ZrN (space group #225) (shear plane (110), shear direction [1-10], remaining stresses zero) was studied in DFT-PBEsol (remark: past the first instability in r2SCAN), where its τ_true(γ = 14%) equals 26.6 GPa, its τ_true(γ = 17.5%) equals 27.9 GPa, its τ_true(γ = 21%) equals 27.7 GPa and its τ_true(γ = 24.5%) equals 26.5 GPa.